DFT results

crystal  symmetry  case  theory  result
Mo5W2 (0 0 1)  C2/m  slab thickness = 10.3 Å  PBEsol  mean nearest-neighbour distance 2.609 angstrom; z_max − z_min of the slab's atomic positions 9.210 angstrom; shortest interatomic distance 2.552 angstrom
ZrW2TiSi4  Pmm2  -  PBE  mean density of states in a window of roughly ±0.4 eV centred on EF 0.515 states/eV per atom